{"compound": "low-density a-InGaZnO4 (ρ = 5.24 g/cm³)", "system": "Ga atom (neighbours O at 1.83, 1.89, 1.97, 1.99 and 2.02 Å; nearest metal Ga at 2.81 Å; 6.76 Å from the defect) at an O vacancy holding one H (charge 0; as H on metal; the missing O was bonded to 2 Ga and 1 Zn; nearest metals Zn at 1.8 Å, Ga at 2.0 Å, Ga at 2.8 Å, Ga at 3.7 Å and Ga at 4.0 Å)", "method": "r2SCAN meta-GGA", "remark": "a learned potential made the glass; this form is never the stable one in HSE06", "l = 0 component of the spin population in the atom's PAW augmentation sphere [electrons]": 0.003, "p-orbital spin population in the atom's PAW sphere [electrons]": 0.001, "local d spin magnetization in the PAW sphere [electrons]": 0.001}